DFT results

Formula; Space group; System; Theory; Peak n-type ZT at 600 K with the lattice thermal conductivity scaled from 300 K
TlCuHfTe3; P21/m; temperature: 300; derived from AMSET without the carriers' screening of phonons (r2SCAN's bands fitted to HSE06's, with spin-orbit coupling), and from the phonons' Boltzmann equation (r2SCAN+rVV10); 1.46